am-HfO<sub>2</sub> with a surface F concentration of 6.7 at./nm², Xe atom (no bond to the surface) of reacted XeF2 (split into Xe (with no bond to the surface) and 2 × F (on Hf)), at a coverage of 0.84/nm² by PBEsol ΔSCF on r2SCAN+rVV10 geometries (remark: not checked against measurements; one small patch, and a learned potential made the glass; the surface is metastable, as it has a lower form; other products may be lower) → ΔBE(Xe 3d5/2) vs. gas-phase XeF<sub>2</sub> (reference Xe bonded to 2 F) -4.35 eV